Simulation summary

Calculations on LaSnAlTiO6 (F-43m) with PBEsol (remark: doubtful) yield a harmonic average of the effective mass of holes over crystal directions of 0.832 m0.

With PW91, we obtain for ZnB4Sn (Pmmm) (pressure: 16 GPa) a DOS near E_F (about ±0.2 eV) of 0.158 states/eV per atom.

With HSE03, we obtain for ordered SbCl1.5Br1.5 (Pm) (constrained to the Ru2Cl3Br3 lattice) a calculated lowest direct band-gap energy E_dir of 1.111 eV.

With r2SCAN, we obtain for BaSrHf2O6 (Pmm2) (pressure: 3 GPa) (remark: doubtful) a harmonic average of the effective mass of holes over crystal directions of 1.242 m0.

Calculations on ordered W0.25Mo0.75Te2 (P-6m2) (uniaxial strain ε = +3% along [1-100]) with rVV10 (remark: doubtful) yield an average electron effective mass of 0.60 m0.

Calculations on Pb3C5 (P3m1) with PBEsol yield an average volume per atom of 14.9 A^3/atom.

With rigid-ion Morse (force field), we obtain for BaSr2Ti3O9 (Cmmm) a K_0 of 167 GPa.

Calculations on H2CoO2 (C2/m) with rVV10 yield a mean distance between the cobalt site and the 6 closest atoms of 2.127 Å.

With PBE, we obtain for δ-tungsten mononitride (P-6m2) (pressure: 16 GPa) a DOS near E_F (about ±0.2 eV) of 0.487 states/eV per atom and a mean Fermi velocity ⟨v_F⟩ of 7.391 10⁵ m/s.

With PET-OMAD-S (machine-learned potential), we obtain for ordered PdGe0.5Si0.5 (Pmn21) (uniaxial strain ε = +1% along [010]) an average volume per atom of 15.2 A^3/atom.

Calculations on Cu4CdZnSn2S8 (P-42m) ((001) in-plane biaxial strain of -0.5%) with PET-MAD-S 1.6 (machine-learned potential) yield an average volume per atom of 20.5 A^3/atom.

With PBE, we obtain for Al3P2As (Imm2) (remark: doubtful) an average electron effective mass of 0.33 m0.

With r2SCAN, we obtain for zinc-blende InP (F-43m) an average electron effective mass of 0.08 m0. Experimentally, it has an electron mass of 0.077 m_e (zincblende, 300 K).

Calculations on rhombohedral perovskite cesium germanium triiodide ((11-20) in-plane biaxial strain of -0.5%) with optB86b-vdW yield an average electron effective mass of 0.22 m0.

With PBEsol, we obtain for Sr2HfPbO6 (I4/m) a ΔE_f of -2.65 eV atom⁻¹.

Calculations on K2GeAs2 (Ibam) with HSE06@PBE yield a calculated lowest direct band-gap energy E_dir of 1.579 eV.

With PBE, we obtain for Ba2LaNbO6 (Fm-3m) (remark: without LO-TO splitting) a highest-frequency Γ mode without LO–TO splitting of 773 cm-1.

Calculations on β-tin silicon with PBEsol (remark: doubtful) yield an E − E(Pm-3m) of -63.50 meV/atom.

Calculations on Mg2CdZnTe4 (P3m1) (P3m1 order with 20% unlike pairs) with LDA yield an average volume per atom of 31.7 A^3/atom.

With LDA, we obtain for Li2AgSn (Fm-3m) a K_0 of 62 GPa.

Calculations on WReS3Te (P21/m) with r2SCAN+rVV10 yield a DOS near E_F (about ±0.4 eV) of 0.356 states/eV per atom.

With PBE, we obtain for WRuIr2O8 (Cmmm) (ε_biax = -3% in the (100) plane, all other strains zero) a ⟨d_NN⟩ of 1.931 Å, a shortest Ir–X distance (X in the first shell) of 1.944 Å and a distance from Ir to its farthest first-shell neighbor of 2.003 Å.

With r2SCAN, we obtain for LiCaNiF6 (P-31c) a maximum atom-resolved spin moment of 2.220 μB.

Calculations on rock-salt SnSe (Fm-3m) with RPBE (remark: doubtful) yield an elastic Debye temperature θ_D of 237.2 K. Measurements on SnSe (orthorhombic distorted rock salt, Pnma) find a Debye temperature of 188 K (300 K).